Simulation summary

gaseous Co(CO), name: carbonylcobalt by ωB97M-V without VV10//ωB97X-D3(BJ) (remark: spin-contaminated) → molecular dipole moment 2.51 D
gaseous WO2 by PBE0-D3(BJ) → dipole moment μ 3.60 D, HOMO energy, E_HOMO -6.95 eV, theoretical ΔE_HOMO-LUMO 3.68 eV, zero-point correction 14.7 kJ/mol, standard molar entropy at 298 K 273 J/(mol K), ω of the strongest IR band (harmonic) 1029 cm⁻¹
gaseous SnMe3(dmae), name: (2-dimethylaminoethoxo)trimethyltin by ωB97M-V without VV10//ωB97X-D3(BJ) → molecular dipole moment 2.63 D
gaseous RhHF2, name: difluorohydridorhodium by ωB97M-V without VV10//ωB97X-D3(BJ) → molecular dipole moment 0.32 D
gaseous Mo(iPr)Cl5 by PBE0-D3(BJ) → dipole moment μ 4.95 D, HOMO energy, E_HOMO -7.66 eV, theoretical ΔE_HOMO-LUMO 2.82 eV, zero-point correction 263.5 kJ/mol, standard molar entropy at 298 K 483 J/(mol K), ω of the strongest IR band (harmonic) 406 cm⁻¹
an isolated pair of neutral Br and Bi atoms, lowest electronic state found, positive if the Bi end is positive by scalar-relativistic r2SCAN → electric dipole moment at an internuclear distance of 0.35 Å -2.77 D, electric dipole moment at an internuclear distance of 0.4 Å -0.94 D, electric dipole moment at an internuclear distance of 0.45 Å 2.45 D, electric dipole moment at an internuclear distance of 0.5 Å 1.90 D, electric dipole moment at an internuclear distance of 0.6 Å -0.56 D, electric dipole moment at an internuclear distance of 0.7 Å -3.36 D
gaseous SiMe2Cl2 by PBE0-D3(BJ) → dipole moment μ 2.41 D, HOMO energy, E_HOMO -8.64 eV, theoretical ΔE_HOMO-LUMO 8.30 eV, zero-point correction 203.6 kJ/mol, standard molar entropy at 298 K 359 J/(mol K), ω of the strongest IR band (harmonic) 836 cm⁻¹
gaseous CF4 by PBE0-D3(BJ) → dipole moment μ 0.00 D, HOMO energy, E_HOMO -12.65 eV, theoretical ΔE_HOMO-LUMO 12.66 eV, zero-point correction 45.1 kJ/mol, standard molar entropy at 298 K 261 J/(mol K), ω of the strongest IR band (harmonic) 1286 cm⁻¹
gaseous GaMeF, name: fluoro(methyl)gallium by ωB97M-V without VV10//ωB97X-D3(BJ) → molecular dipole moment 2.84 D
gaseous SnH3I by PBE0-D3(BJ) → dipole moment μ 1.97 D, HOMO energy, E_HOMO -7.55 eV, theoretical ΔE_HOMO-LUMO 6.14 eV, zero-point correction 54.3 kJ/mol, standard molar entropy at 298 K 296 J/(mol K), ω of the strongest IR band (harmonic) 678 cm⁻¹
gaseous InCl2(StBu), name: (tert-butanethiolato)dichloroindium by ωB97M-V without VV10//ωB97X-D3(BJ) → molecular dipole moment 3.76 D
pair of neutral Sc and Bi atoms in vacuum, μ < 0 if Bi is δ−, lowest-energy electronic solution found by scalar-relativistic r2SCAN → electric dipole moment at an internuclear distance of 2.2 Å -4.90 D, electric dipole moment at an internuclear distance of 2.4 Å -5.63 D
gaseous Al(C9H19N2)2Cl (C9H19N2 has SMILES CCC(=NC(C)C)[N-]C(C)C), from the crystal with space group C2/c, 2 formula units per primitive cell by rev-vdW-DF2 → molecular dipole moment 5.00 D, mean Al-Cl bond length 2.194 Å, mean Al-N bond length 1.975 Å
gaseous Ir(MeCp)(CO)2, name: dicarbonyl(methylcyclopentadienyl)iridium by ωB97M-V without VV10//ωB97X-D3(BJ) → molecular dipole moment 3.87 D
gaseous PdCpF, name: (cyclopentadienyl)fluoropalladium by ωB97M-V without VV10//ωB97X-D3(BJ) (remark: a ground state's spin is unsure) → molecular dipole moment 5.36 D
gaseous Sn(vinyl)4, name: tetravinyltin by ωB97M-V without VV10//ωB97X-D3(BJ) → molecular dipole moment 0.07 D